Computed values

Task: estimate the RPBE result for boron at the (10-13)[1-210] symmetric tilt grain boundary in hcp ruthenium (solute coverage of one atom per 0.67 nm²) (remark: the same calculation in r2SCAN missed its lab check).
Answer: segregation energy from an interstitial site in bulk Ru (negative if bound) (most stable site) -1.81 eV